surface decomposition of AlHI* to AlH* + I* on the Al termination of Al₃Ta(110) | RPBE//rev-vdW-DF2 | energy barrier for the surface reaction from the adsorbed initial state 0.49 eV
loss of one H atom from adsorbed CH₂C(O)CHNCH₂O to the Cu(111) surface, leaving CH₂C(O)CHNCHO* and H* | r2SCAN+rVV10//rev-vdW-DF2 (remark: the same calculation in rev-vdW-DF2 missed its lab check) | energy barrier for the surface reaction from the adsorbed initial state 0.89 eV
breakdown of CH₂C(C)C(C)CO already adsorbed on ruthenium (0001) into CH₂C(C)CC* and CO* | RPBE//rev-vdW-DF2 | energy barrier for the surface reaction from the adsorbed initial state 0.71 eV
elementary step cyclo[CH(CH₃)CH₂CH₂CH₂CH₂]* → cyclo[C(CH₃)CH₂CH₂CH₂CH₂]* + H* on the Pt(111) surface | optB88-vdW//rev-vdW-DF2 (remark: the same calculation in rev-vdW-DF2 missed its lab check) | energy barrier for the surface reaction from the adsorbed initial state 0.89 eV | Ea,app (from the gas-phase reactant) 0.00 eV
Mo(CH₂CHCH)* → Mo* + CH₂CHCH* on the Mo(110) surface | rev-vdW-DF2 (remark: this method missed its lab check) | energy barrier for the surface reaction from the adsorbed initial state 0.36 eV
N loss from TaNBr₃* to give TaBr₃* and N* on N-terminated ε-TaN(101̄1) | rev-vdW-DF2 (remark: this method missed its lab check; the saddle has no imaginary mode on a rigid slab; the barrier may be too low, as DFT didn't follow the whole path) | energy barrier for the surface reaction from the adsorbed initial state 1.70 eV
elementary step AlH(N(CH₃)₃)* → AlH* + N(CH₃)₃* over the Al/Ir-terminated IrAl(110) slab | optB88-vdW//rev-vdW-DF2 (remark: the same calculation in rev-vdW-DF2 missed its lab check; a bond is so stretched that an adsorbate may be little more than its pieces; the saddle has no imaginary mode on a rigid slab) | energy barrier for the surface reaction from the adsorbed initial state 0.71 eV
reaction hfac* → CF3C(O)CC(CF3)O* + H* on Al-terminated θ-CuAl2(001), hfac: hexafluoroacetylacetonate | RPBE//rev-vdW-DF2 (remark: the surface itself rearranges; the saddle has no imaginary mode on a rigid slab; a much lower path may exist) | energy barrier for the surface reaction from the adsorbed initial state 2.04 eV
AlBrCl₂* dissociation to AlCl₂* + Br* on the Al₃Sc(111) surface exposing both Al and Sc | r2SCAN+rVV10//rev-vdW-DF2 (remark: the same calculation in rev-vdW-DF2 missed its lab check) | energy barrier for the surface reaction from the adsorbed initial state 0.12 eV | Ea,app (from the gas-phase reactant) -1.89 eV
CH₃CHCH_ad → CH₃CCH_ad + H_ad on PtSi (011) (Si-terminated, axes b < a < c) | r2SCAN+rVV10//rev-vdW-DF2 (remark: the same calculation in rev-vdW-DF2 missed its lab check) | energy barrier for the surface reaction from the adsorbed initial state 1.48 eV
dissociation of adsorbed SiFI into adsorbed SiI and adsorbed F on the Ru/Si-terminated (110) surface of CsCl-type RuSi | optB88-vdW//rev-vdW-DF2 (remark: the same calculation in rev-vdW-DF2 missed its lab check) | energy barrier for the surface reaction from the adsorbed initial state 0.66 eV
reaction Ti(N(CH3)2)2(NH2)* → Ti(N(CH3)2)(NH2)* + N(CH3)2* on N/Ti-terminated TiN(100) | rev-vdW-DF2 (remark: this method missed its lab check) | energy barrier for the surface reaction from the adsorbed initial state 1.46 eV
the reaction Mo(CO)6* → Mo(CO)5* + CO* on Si-terminated hexagonal MoSi2(10-11) | optB88-vdW//rev-vdW-DF2 (remark: the same calculation in rev-vdW-DF2 missed its lab check) | energy barrier for the surface reaction from the adsorbed initial state 0.97 eV | Ea,app (from the gas-phase reactant) 0.42 eV
the reaction (Cp)* → CHCHCHCHCH* on Si-terminated NbSi2(10-12) | rev-vdW-DF2 (remark: this method missed its lab check) | energy barrier for the surface reaction from the adsorbed initial state 1.23 eV
breakdown of Ni(CH₂CHCH₂)₂ already adsorbed on nickel (111) into Ni(CH₂CHCH₂)* and CH₂CHCH₂* | r2SCAN+rVV10//rev-vdW-DF2 (remark: the same calculation in rev-vdW-DF2 missed its lab check; close to its periodic image, so may depend on the cell's size; it probably has a faster way to split; DFT didn't follow the whole path) | energy barrier for the surface reaction from the adsorbed initial state 0.38 eV | Ea,app (from the gas-phase reactant) -1.96 eV
reaction AlH2(iPr-amd)* → AlH(iPr-amd)* + H* on Co(0001), iPr-amd: N,N'-diisopropylacetamidinate | r2SCAN+rVV10//rev-vdW-DF2 (remark: the same calculation in rev-vdW-DF2 missed its lab check; its magnetic state may differ from rev-vdW-DF2's; the top lies below the separated reactants or products) | energy barrier for the surface reaction from the adsorbed initial state 0.02 eV | Ea,app (from the gas-phase reactant) -2.35 eV
the reaction iPr-amd* → CH3CH(CH2)NC(CH3)NCH(CH3)CH3* + H* on Co/Si-terminated CoSi(100), iPr-amd: N,N'-diisopropylacetamidinate | rev-vdW-DF2 (remark: this method missed its lab check) | energy barrier for the surface reaction from the adsorbed initial state 0.58 eV
the reaction SiH3F* → SiH2F* + H* on Si/Ti-terminated Ti5Si3(0001) | rev-vdW-DF2 (remark: this method missed its lab check; the program warned about an electronic state; the saddle has no imaginary mode on a rigid slab; the barrier may be too low, as DFT didn't follow the whole path; it probably has a faster way to split; the saddle is mainly another motion than the bond's breaking) | energy barrier for the surface reaction from the adsorbed initial state 0.52 eV
Co(CO)* → Co* + CO* on the Al/Co-terminated (110) surface of CoAl | rev-vdW-DF2 (remark: this method missed its lab check; the program warned about an electronic state) | energy barrier for the surface reaction from the adsorbed initial state 0.06 eV
loss of one H atom from adsorbed CH₂CHCHCO to the Rh(111) surface, leaving CHCHCHCO* and H* | r2SCAN+rVV10//rev-vdW-DF2 (remark: the same calculation in rev-vdW-DF2 missed its lab check; the slab's lower magnetic state isn't used) | energy barrier for the surface reaction from the adsorbed initial state 0.54 eV | Ea,app (from the gas-phase reactant) -2.93 eV
reaction CCCCC* → CCC* + C2* on Si-terminated IrSi(011) (axes b < a < c) | r2SCAN+rVV10//rev-vdW-DF2 (remark: the same calculation in rev-vdW-DF2 missed its lab check) | energy barrier for the surface reaction from the adsorbed initial state 1.54 eV
reaction NHNH* → 2 NH* on Mo/N-terminated β-Mo2N(001) | RPBE//rev-vdW-DF2 | energy barrier for the surface reaction from the adsorbed initial state 1.18 eV | Ea,app (from the gas-phase reactant) -1.37 eV
decomposition of surface-bound cyclo[CH(SiH₂)CHCHCHCH] to surface cyclopentadienyl and surface SiH₂ on TaSi₂(101̄2) terminated by Si | RPBE//rev-vdW-DF2 | energy barrier for the surface reaction from the adsorbed initial state 0.96 eV
CH₂NH₂* dissociation to CHNH₂* + H* on the (110) face of the γ phase of TiAl, Al-terminated | rev-vdW-DF2 (remark: this method missed its lab check) | energy barrier for the surface reaction from the adsorbed initial state 0.93 eV
loss of one Cl atom from adsorbed BCl₃ to the Ir(111) surface, leaving BCl₂* and Cl* | optB88-vdW//rev-vdW-DF2 (remark: the same calculation in rev-vdW-DF2 missed its lab check) | energy barrier for the surface reaction from the adsorbed initial state 0.09 eV | Ea,app (from the gas-phase reactant) -1.14 eV
reaction Ti(N(CH3)2)Cl2* → Ti(N(CH3)2)Cl* + Cl* on Si-terminated C54-TiSi2(111) | optB88-vdW//rev-vdW-DF2 (remark: the same calculation in rev-vdW-DF2 missed its lab check) | energy barrier for the surface reaction from the adsorbed initial state 0.49 eV
SiH₃F* -> SiH₃* + F* on δ-Ni₂Si(100) with Ni termination, in the b < a < c setting | RPBE//rev-vdW-DF2 (remark: it probably has a faster way to split; only an estimate, as no saddle converged) | energy barrier for the surface reaction from the adsorbed initial state 0.98 eV | Ea,app (from the gas-phase reactant) -0.21 eV
Al(CH₃CH(CH₂)CH₃)3Cl* → Al(CH₃CH(CH₂)CH₃)3* + Cl* on the Al/Rh-terminated RhAl(110) surface | RPBE//rev-vdW-DF2 (remark: the barrier may be too low, as DFT didn't follow the whole path) | energy barrier for the surface reaction from the adsorbed initial state 0.30 eV
loss of one H atom from adsorbed CH₃N to the W(110) surface, leaving CH₂N* and H* | r2SCAN+rVV10//rev-vdW-DF2 (remark: the same calculation in rev-vdW-DF2 missed its lab check) | energy barrier for the surface reaction from the adsorbed initial state 0.49 eV
surface decomposition of MoF₄* to MoF₃* + F* on the Si termination of Mo₅Si₃(110) | rev-vdW-DF2 (remark: this method missed its lab check; the saddle is mainly another motion than the bond's breaking; further bonds break past the saddle) | energy barrier for the surface reaction from the adsorbed initial state 0.20 eV